Simulation summary

1. ScCoSn2 (Cmcm): DFT (r2SCAN) ΔH_f -0.29 eV atom⁻¹
2. MoSc2CaO6 (P1, #1): r2SCAN+U shifted to the HSE06 gap RI at 589 nm (vibration direction 63° from a) 2.13, principal refractive index at 589 nm (axis inclined 25° to c) 2.26, refractive index at 589 nm in a direction 27° from the b axis 2.29
3. Mn3GeCl8 (R-3m): r2SCAN+U+rVV10 VBM-referenced center of mass of the occupied Cl 3p partial DOS -2.95 eV
4. C8H10CdClN5O2S2 (P21, #4): r2SCAN+rVV10 energy above the convex hull 170 meV/atom, cohesion energy 4.57 eV atom⁻¹, ρ 2.23 g cm⁻³